Calculated properties

We ran r²SCAN+rVV10 shifted to the HSE06 gap on Br6 Cu2 Te1 in R-3 and found that its calculated optical absorption onset relative to E_g is 0.16 eV, its direct optical absorption onset E_onset at 10 μm⁻¹ is 2.51 eV, its coefficient of direct absorption for 589 nm light is 0.00 per μm and its ideal solar conversion efficiency of a 0.5 micron thick PV cell without phonon-assisted absorption is 13.3 %.